First-principles data

VRuRhZn [F-43m], (110) surface, 6.3 Å thin film
functional: HISS+SOC
remark: doubtful: it includes the strain energy of another functional's geometry
surface energy γ: 2.9 J m⁻²

Zr5Rh4Cu [P4/mmm], (110) surface, 7.0 Å thin film
functional: DFT (r2SCAN)
surface energy γ: 1.6 J m⁻²

ScInZnSe3 [Cmcm], (110) surface, 7.5 Å thin film
functional: optPBE-vdW
remark: doubtful: it includes the strain energy of another functional's geometry
surface energy γ: 0.5 J m⁻²

MnFe2Co3 [P4/mmm], (101) surface, 10.7 Å thin film
functional: DFT-PBEsol
surface energy γ: 3.0 J m⁻²

La3AgAl3Ge2 [P-62m], (10-10) surface, 6.3 Å thin film
functional: DFT (r2SCAN)
surface energy γ: 0.9 J m⁻²

BaAu3Ge [I4mm], (100) surface, 9.5 Å thin film
functional: AM05
remark: doubtful: it includes the strain energy of another functional's geometry
surface energy γ: 0.9 J m⁻²

Be2Zr [P6/mmm], (10-11) surface, 9.2 Å film
functional: r2SCAN+D3(BJ)
remark: doubtful: the cells may differ in a second way, such as a distortion that only some of them made, so their differences needn't come from the stated change
surface energy γ: 2.1 J m⁻²

CeRuSi3 [I4mm], (100) surface, 10.4 Å thin film
functional: PET-OMat-S (machine-learned potential)
surface energy γ: 1.3 J m⁻²

Ti4FeNi [Cmmm], (100) surface, 8.4 Å film
functional: r2SCAN-L
remark: doubtful: it includes the strain energy of another functional's geometry
surface energy γ: 2.0 J m⁻²

Y2FeGa6 [Fm-3m], (111) surface, 4.9 Å thin film
functional: hybrid DFT (HSE06)
remark: doubtful: it includes the strain energy of another functional's geometry
surface energy γ: 1.1 J m⁻²

Ta2WCu [P4/mmm], (110) surface, 6.9 Å thin film
functional: DFT-PBEsol
surface energy γ: 2.7 J m⁻²

Sc6IrSb2 [P-62m], (10-10) surface, 19.8 Å film
functional: r2SCAN+SOC
remark: doubtful: it includes the strain energy of another functional's geometry
surface energy γ: 1.0 J m⁻²